First-principles data

We ran r2SCAN+rVV10 on the reaction MoCl5 → MoCl5* (between the inhibitors) at a full inhibitor layer of pinacolborane (bound by HBpin → BC6H12O2* + ½ H2; 2.7 per nm²) on W(110) (clean surface) (in-plane cell area 1.48 nm²) (remark: not checked against measurements; the inhibitors move aside, over an unknown barrier; the top may be a constrained point on the way into the layer) and found that its apparent activation energy relative to the separated reactants is -1.15 eV. We ran HSE06-D3(BJ)//r2SCAN+rVV10 on the reaction O-H* + ZrCp(NMe2)3 → O-Zr(C5H5)(NMe2)2* + HNMe2 (ZrCp(NMe2)3 = (cyclopentadienyl)tris(dimethylamido)zirconium) at a full inhibitor layer of butanethiol (bound by BuSH + OH* → C4H9S* + H2O; 3.3 per nm²), less one molecule per cell, on a-HfO2 (6.7 OH/nm²) (in-plane cell area 1.19 nm²) (remark: not checked against measurements; an unconfirmed saddle; one patch of a glass that a learned potential made) and found that its apparent activation energy relative to the separated reactants is -0.62 eV and its Ea from the adsorbed state is 0.46 eV. When the reaction Cu(hfac)2 → Cu(hfac)* + hfac* (Cu(hfac)2 = bis(hexafluoroacetylacetonato)copper) on bare Ru(0001) (1.57 nm² cell) is calculated with RPBE//r2SCAN+rVV10 (remark: r2SCAN+rVV10 missed its lab check on barriers; a higher saddle may lie on the way; an unconfirmed saddle), the apparent activation energy relative to the separated reactants is 0.37 eV. When the reaction AlCl3 → AlCl2* + Cl* at a full inhibitor layer of aniline (bound by aniline → C6H6N* + ½ H2; 5.4 per nm²), less one molecule per cell, on Cu(111) (clean surface) (in-plane cell area 1.48 nm²) is calculated with optB88-vdW//r2SCAN+rVV10 (remark: not checked against measurements; from a constrained structure, not a true saddle; the top may be a constrained point on the way into the layer), the apparent activation energy relative to the separated reactants is -0.20 eV and the transition-state destabilization by the inhibitor (positive if raised), inhibited minus uninhibited surface at their respective best sites is 0.83 eV.